Computed values

Ni$_2$AuCd in P4/mmm by hybrid DFT (HSE06) -> wavenumber of the lowest-lying optical phonon at the Brillouin zone centre (negative if imaginary) 77.28 cm⁻¹